First-principles data

Pb$_5$S$_3$SeTe(11-20) slab in R3m, No. 160, 6.4 Å film | HSEsol | electron affinity χ 3.85 eV
alpha-SnO in P4/nmm, sheet, 3 layers | WC | electron affinity χ 3.81 eV [lab value: SnO (P4/nmm): electron affinity = 3.8 eV (printed film about 4 nm thick, UPS)]
Zn$_5$S$_2$Se$_2$Te(100) slab in Imm2, No. 44, 8.0 Å film | PBEsol | average distance from each atom to its closest neighbor 2.351 Å | film thickness measured between the outermost atomic centers 6.984 Å | shortest interatomic distance 2.268 Å
Ta2GaAl in Pmmm, (110) surface, 11.6 Å film | PBE | N(E) within ~0.2 eV of E$_F$ 0.522 states/eV per atom
ZrTi$_2$N$_3$ in Immm, No. 71 | PET-OMat-S (machine-learned potential) | enthalpy of formation -1.75 eV/atom
rocksalt MgS in Fm-3m, No. 225 | HSE06@PBE | calculated E$_{gap}$ 3.90 eV
Fe$_2$PtPd(110) slab in Pmmm, No. 47, 4.3 Å film | PBEsol | vacuum work function 4.99 eV
ordered Hf$_{0.5}$Zr$_{0.5}$Si(010) slab in Pmc2$_1$, No. 26, 5.3 Å film | PBE | calculated E$_{gap}$ 0.00 eV
LiAgS in P4$_2$/mmc, No. 131 | PET-OMAD-S (machine-learned potential) | highest Γ-point phonon frequency of the simulation cell 369.1 1/cm
VPtNi(001) slab in C2/c, No. 15, 8.5 Å film | PBEsol | surface energy per unit area 2.38 J/m2
ordered CdS$_{0.5}$Se$_{0.5}$ in P3m1, No. 156 | PET-MAD-S 1.6 (machine-learned potential) | enthalpy of formation -0.79 eV/atom
Hf$_6$ZrN$_7$ in C2/m, No. 12 | PET-OMAD-S (machine-learned potential) | bulk modulus K 263 GPa
ilmenite ZnSnO$_3$(0001) slab, 4.7 Å film | rigid-ion Morse (force field) | surface energy per unit area 0.80 J/m2
Ti$_2$SiGeO$_8$ in Immm, No. 71 | LDA (remark: doubtful: it includes the strain energy of another functional's geometry) | enthalpy of formation -2.94 eV/atom
Sn3Se2Te in P-3m1, Cl substituting for Te, 1 in 4 | PBEsol (remark: doubtful) | unit-cell parameter c 10.57 Å
Pt4S2Se3Te3 in P3m1 | PBEsol | N(E) within ~0.4 eV of E$_F$ 0.337 states/eV per atom